crystal; symmetry; system; method; result; measured
TlFeTe2; Fdd2; -; r2SCAN+rVV10; "site magnetic moment (max.) 3.33 μ_B; magnetization 0.00 T; energy change from FM to the most stable non-FM ordering -342 meV per magnetic atom"; -
Si; -; -; DFT-HSE06; total magnetic moment per atom 0.00 μB per atom; -
ordered W0.5Mo1.5N3; P6322; -; DFT-r2SCAN; V/N 10.7 Å^3/atom; -
Sc2Co12P7; P-6; -; DFT-r2SCAN; formation enthalpy -0.74 eV/atom; -
W2NiC2; Fmm2; -; DFT-r2SCAN; "ρ_calc 14.26 g/cc; decomposition energy ΔE_d (compound minus competing phases) 78 meV per atom; cohesion energy 7.23 eV/atom; density of states at the Fermi level 0.34 per eV per atom"; -
LiGaBr4; P21/c; (13-3) surface; r2SCAN+rVV10; surface energy per unit area 0.15 J/m²; -
CaAu3BiF2; P4/nmm; -; DFT-r2SCAN; total magnetic moment per atom 0.00 μB per atom; -
cotunnite-type ZrO2 (001) surface; Pnma; -; DFT-r2SCAN; surface energy per unit area 1.16 J/m²; ZrO2 (monoclinic, P21/c): mean surface energy 3.4 J/m² (surface enthalpy, anhydrous surface, averaged over facets, calorimetry on nanoparticles)
CoInGaO4; R3m; -; r2SCAN+U; "rigidity modulus 60 GPa; Young's modulus E 163 GPa"; -
MnNi2Al3; P-3m1; (11-21) surface; DFT-r2SCAN; surface energy per unit area 1.80 J/m²; -
P12O25; P21/m; -; r2SCAN+rVV10; V/N 11.9 Å^3/atom; -
BiScSe3; P21/m; -; r2SCAN+rVV10; total magnetic moment per atom 0.00 μB per atom; -